gas-phase dissociation Sn(O2CH)⁻ (rearranged) → Sn + O2CH⁻
functional: ωB97M-V//ωB97X-D3(BJ)
remark: not checked against measurements; an atom's spin-orbit lowering may be too small
0 K dissociation energy: 1.58 eV

gas-phase fragmentation of precursor ion [C$_2$H$_3$Cl]⁺ to rearranged product ion [CHClCH]⁺ by neutral loss of H, parent molecule: chloroethylene
functional: ωB97M-V//ωB97X-D3(BJ)
remark: not checked against measurements
0 K dissociation energy: 2.90 eV

gas-phase dissociation SeH(NEtMe)⁺ → Se(NEtMe) + H⁺
functional: ωB97M-V//ωB97X-D3(BJ)
remark: not checked against measurements; the ion is at best metastable
0 K dissociation energy: 8.57 eV

gas-phase dissociation CoCl2(py)⁺ → CoCl(py)⁺ + Cl, py: pyridine
functional: ωB97M-V//ωB97X-D3(BJ)
remark: not checked against measurements
0 K dissociation energy: 1.76 eV

the gas-phase dissociation WOCl4(PMe3)⁺ (in loosely held pieces) → WOCl3(PMe3)⁺ + Cl
functional: ωB97M-V//ωB97X-D3(BJ)
remark: not checked against measurements
0 K dissociation energy: 1.14 eV

the gas-phase dissociation Mn(iPr-amd)⁺ → Mn + iPr-amd⁺ (rearranged), iPr-amd: N,N'-diisopropylacetamidinato
functional: ωB97M-V//ωB97X-D3(BJ)
remark: not checked against measurements
0 K dissociation energy: 2.34 eV

gas-phase dissociation TiMeF⁻ → TiMe + F⁻
functional: ωB97M-V//ωB97X-D3(BJ)
remark: not checked against measurements
0 K dissociation energy: 3.78 eV

gas-phase dissociation Zn(allyl)Cl⁺ → ZnCl⁺ + allyl
functional: ωB97M-V//ωB97X-D3(BJ)
remark: not checked against measurements
0 K dissociation energy: 2.79 eV